Calculated properties

At the PBEsol level, Hf₂GeSiO₈ (I-4m2) (applied [110]–[001] shear of +4.5%) shows a ΔE vs. the undeformed cell of 6.783 meV/atom and a σ_shear of 4.299 GPa.
At the PBE level, Sn₃Ge₃N₈ (P-6) (+3% equibiaxial strain in (0001), other strain components zero) shows a ΔE vs. the undeformed cell of 21.06 meV/atom and an average in-plane stress (σxx + σyy)/2 (tensile > 0) of 7.740 GPa.
At the Stillinger-Weber (force field) level, Cd₄HgTe₅ (I-4) ((001) biaxial strain, ε = +1%) shows a ΔE vs. the undeformed cell of 1.262 meV/atom and an average in-plane stress (σxx + σyy)/2 (tensile > 0) of 0.585 GPa.
According to PET-MAD-S 1.6 (machine-learned potential), RhPd₂ (C2/m) (uniaxially strained by -0.75% along [100]) has a ΔE vs. the undeformed cell of 0.527 meV/atom and a uniaxial normal stress (compression negative) of -1.552 GPa.